Simulation summary

Crystal, Space group, System, Method, Remark, Result
monoclinic HfO2, P21/c, "W on Hf's site, charge 0, spin 1, about C1 symmetry", PBEsol on HSE06 geometries, -, net spin on all the Hf atoms 0.12 electrons; net spin on all the O atoms 0.50 electrons; net spin on all the W atoms 1.38 electrons
a-SiO2 slab with 4.1 surface OH per nm², -, "reaction [C6H4N3]* + MoCl5 → Cl* + [C6H4N3]MoCl4 at a full inhibitor layer of benzotriazole (bound by benzotriazole + OH* → C6H4N3* + H2O; 2.1 per nm²), 1.45 nm² cell", rev-vdW-DF2//r2SCAN+rVV10, not checked against measurements; one patch of a glass that a learned potential made; the slab has a lower form, reaction energy (from the separated reactants to the separated products) 0.59 eV